[HSE12s] Ti₂Co₂SiGe in No. 6, Pm order with 58% unlike pairs (remark: doubtful: it includes the strain energy of another functional's geometry): energy relative to the Pmc21 order with 25% unlike pairs = -1.663 meV/atom